First-principles data

* Rb2PtS2 (space group Immm, no. 71): r2SCAN+rVV10 mean phonon frequency (Rb) 83 cm-1, mean phonon frequency (Pt) 116 cm-1, mean phonon frequency (S) 250 cm-1
* Ba2EuNbO6 (space group C2/c, no. 15): r2SCAN mean phonon frequency (Ba) 92 cm-1, mean phonon frequency (Eu) 147 cm-1, mean phonon frequency (Nb) 244 cm-1, mean phonon frequency (O) 342 cm-1